Calculated properties

When β-Si₃N₄(0001) terminated by 6.0 NH₂ and 6.0 NH per nm², after substitution of 2.0 NH₂ per nm² by Cl (1.50 nm² surface cell) is calculated with r2SCAN+rVV10, the VBM of the upper half of the slab vs. vacuum is -5.15 eV and the CBM of the slab's upper half vs. vacuum is -0.63 eV.
When a Hf atom (bonded to 3 N and 5 C, and to O of the surface) of intact adsorbed HfCp(NMe2)3 on clean a-InGaZnO₄ slab (adsorption density 0.86 nm⁻²) is calculated with r2SCAN on r2SCAN+rVV10 geometries (remark: one small patch, and a learned potential made the glass), the net Bader charge of the hafnium atom in the ground state is 2.36 e, the Q_Bader of Hf (final state, incl. core-hole charge) is 2.31 e and the Bader electrons gained by the adsorbate upon core-hole creation (overestimates the charge transfer) is 0.25.
When the TiCl₃⁺ + H + 2e⁻ channel in electron ionization of gaseous TiHCl₃ is calculated with CCSD(T)//ωB97X-D3(BJ) (remark: not checked against measurements; some of this molecule's thresholds have a large triples correction), the minimum energy thermochemically required for the reaction at 0 K is 11.11 eV.
When a C atom (in CH3AlCl; bonded to 3 H and Al) of reacted AlMe2Cl (split into CH3AlClF (with F from the slab, on F) and CH3 (on Si)) on fluorine-passivated Si(100)-2×1 surface with a single F on every dimer atom (adsorption density 0.85 nm⁻²) is calculated with PBEsol ΔSCF on r2SCAN+rVV10 geometries (remark: its lab check passed, but had no case like this; other products may be lower), the C 1s core-level binding energy (CLBE, from the surface's pre-adsorption vacuum level, aligned to one measured peak) is 289.83 eV.
We ran r2SCAN+rVV10 on the etch step (*O)3SiCl + HF(g) + H2O(g) → (*O)2SiClF + *OH + H2O(g) (HF breaking the Si-O back bond, with H2O as the proton's relay) on α-cristobalite SiO2(101) with 4.9 single silanols per nm² (1.63 nm² cell) and found that its Si-F distance at the transition state (a bond that the reaction forms) is 1.71 Å, its O-H distance at the transition state (a bond that the reaction forms, shorter of two) is 0.99 Å, its O-H distance at the transition state (a bond that the reaction forms, longer of two) is 1.86 Å, its scissile F–H bond length in the transition structure is 1.69 Å, its scissile O–H bond length in the transition structure is 1.00 Å and its scissile Si–O bond length in the transition structure is 1.76 Å.
When a surface Si atom (bonded to 3 Si and 4 Ti, and to C of the adsorbate; 0.1 Å above the adsorbate-free surface's top heavy atom) beside intact adsorbed acetone on clean C54-TiSi₂(001) (adsorption density 0.64 nm⁻²) is calculated with PBEsol ΔSCF on r2SCAN+rVV10 geometries (remark: its lab check passed, but had no case like this; the thin slab distorts; the surface is metastable, as it has a lower form), the Si 2p3/2 binding energy (referenced to the Fermi level, calibrated to one measured line) is 99.42 eV and the Si 2p3/2 relative binding energy (substrate line set to zero) is 0.26 eV.
We ran r2SCAN on r2SCAN+rVV10 geometries on substitutional Y_Hf defect at the (010) 180° domain wall of Pca2_1 HfO₂ (with the tetragonal pattern kept and the polar layers in register, at -1% biaxial strain across the polar axis, charge -1, defect at (0, 0, 0) of the non-polar parent's cell, one defect per 53 Å² of wall, wall moving with oxygen staying in its cation tetrahedron) (remark: not checked against measurements; uncorrected for its images' field, which can attract the wall) and found that its overall migration barrier of the domain wall past the defect in the easier direction is 0.439 eV and its largest overall uphill energy for the domain wall to get past the defect, harder of the two directions is 0.471 eV.
We ran r2SCAN+rVV10 on ZrO₂ (polar orthorhombic, Pca2_1) co-doped with Gd on 6.25% and Ti on 3.12% of cation sites, with charge-compensating vacancies on 1.56% of the O sublattice (zero external stress, random alloy modelled by one Zr₂₉Gd₂TiO₆₃ SQS) and found that its mean qB(Gd) is 2.21 e, its mean qB(Zr) is 2.69 e, its mean qB(Ti) is 2.32 e and its mean qB(O) is -1.34 e.
When the gas-phase reaction IrF4 → IrF3 + F is calculated with CCSD(T)//PBE0-D3(BJ) (remark: not checked against measurements; the program warned about an electronic state), the reaction enthalpy at 298 K is 374.6 kJ mol⁻¹.
We ran HSE06 on r2SCAN+rVV10 geometries on NbOI₂-structured NbOI₂ in the monolayer limit (uniform polarization reversal at fixed lattice) (remark: not checked against measurements; not at this method's own saddle) and found that its switching barrier is 30.29 meV per 8-atom cell.
When the reaction Me-amd* + O* → CH3NC(CH3)NCH2* + OH* on Ir(111) (Me-amd: N,N'-dimethylacetamidinate) is calculated with r2SCAN+rVV10//rev-vdW-DF2 (remark: the same calculation in rev-vdW-DF2 missed its lab check), the activation barrier from reactants adsorbed at infinite separation is 1.33 eV.
When Hf₀.₅Zr₀.₅O₂:Sc (Pca2₁, 6.25% cation-site substitution, 1.56% of O sites vacant for charge balance) (film orientation (111), biaxial strain -1%, alloy model: one Hf₁₅Zr₁₅Sc₂O₆₃ SQS, domain state: single, tensor axes: 1 = long axis, 3 = P direction from the fluorite reference) is calculated with r2SCAN+rVV10 (remark: not checked against measurements), the d33,eff of a clamped film along the film normal is -2.08 pm/V.